DFT results

[r2SCAN+rVV10] GaEr2Si (Pmc21): plasma frequency along the direction where it is highest = 4.73 eV, maximum-to-median ratio of the three principal plasma frequencies = 2.0
[r2SCAN+rVV10] Nb8NiPTe8 (C2/m): plasma frequency along the direction where it is highest = 1.85 eV, maximum-to-median ratio of the three principal plasma frequencies = 1.2
[r2SCAN+rVV10] Tb5S7 (C2/m): plasma frequency along the direction where it is highest = 3.36 eV, maximum-to-median ratio of the three principal plasma frequencies = 2.1
[r2SCAN+rVV10] OsSc3C4 (Immm): plasma frequency along the direction where it is highest = 5.14 eV
[r2SCAN+rVV10] ruthenium dioxide (I4/m): plasma frequency along the direction where it is highest = 1.68 eV, maximum-to-median ratio of the three principal plasma frequencies = 2.2
[r2SCAN+rVV10] Os5Sc15C19 (Cm): plasma frequency along the direction where it is highest = 1.88 eV, maximum-to-median ratio of the three principal plasma frequencies = 1.0
[r2SCAN+rVV10] Th3Pd5-type Er3Si5: plasma frequency along the direction where it is highest = 3.72 eV, maximum-to-median ratio of the three principal plasma frequencies = 1.1
[r2SCAN+rVV10] AlScDy3S7 (P63): plasma frequency along the direction where it is highest = 1.97 eV, maximum-to-median ratio of the three principal plasma frequencies = 3.1